crystal & space group & functional & width of hyperbolic range [eV] & mean interband ε2 from 800 to 2500 nm \\
\hline
trigonal Li$_5$Zn$_2$Al$_2$ & P$\bar{3}$m1 & r²SCAN & 0.00 & 15 \\
hexagonal BaAu$_4$Sn$_6$ & P$\bar{6}$m2 & r²SCAN & 0.00 & 79 \\